Computed values

We ran DFT-r2SCAN on SnGe5Se3Te2S [Cm] and found that its mean electron mass is 0.17 m_e.
We ran r2SCAN+D3(BJ) on ordered InSbTe₀.₅S₂.₅ [Cm] and found that its mean electron mass is 0.37 m_e.
When CaHfV₂O₈ [I4̄m2] is calculated with DFT-PBEsol, the mean electron mass is 0.93 m_e.
When ordered BeHg₀.₅Zn₀.₅S₂ [Cm] is calculated with r2SCAN+D4, the mean electron mass is 0.24 m_e.